DFT results

crystal, symmetry, system, functional, calculated E_g [eV]
CuLa2Sn6, "Amm2, #38", "(010) facet, slab thickness = 4.5 Å", HISS, 0.00